Formula & Theory & Remark & Thermochemical threshold at 0 K [eV] \\
\hline
gas-phase dissociative ionization e⁻ + Mo(NMe2)3 → Mo(NMe2)2 + NMe2⁺ (rearranged) + 2 e⁻ & PBE0-D3(BJ)//ωB97X-D3(BJ) & not checked against measurements & 8.96 \\
gas-phase ion-pair formation e⁻ + SeMe(OtBu) → Se(OtBu)⁻ + CH3⁺ + e⁻ & PBE0-D3(BJ)//ωB97X-D3(BJ) & not checked against measurements & 10.76 \\